First-principles data

With DFT-r2SCAN, we obtain for an indium substitutional on tin in SnSi2O6 (space group No. 5) (site fraction 1/4) a net spin magnetization integrated over the cell of 1 μ_B and a highest spin moment of any atom of 0.125 μ_B.

Calculations on neutral sulfur on the selenium site in ordered MoSSe0.5Te0.5 (space group No. 156) (24-atom supercell, referenced to the pure elements) with DFT-PBEsol (remark: doubtful: it includes the strain energy of another functional's geometry) yield a defect formation energy of -0.28 eV.

Calculations on ordered Mg0.4Cd0.2Hg0.4S0.4Te0.6(010) surface (space group No. 8) (6.5 Å slab) with DFT (LDA) yield an EA of 4.11 eV.

With MACE-MPA-0 (machine-learned potential), we obtain for a neutral Ni vacancy (next to 5 Co, 3 Ge, 3 Ni and 2 Si) in Co2Ni2SiGe (space group Pm) (24-atom cell, from the pure elements) a defect formation energy of 1.23 eV.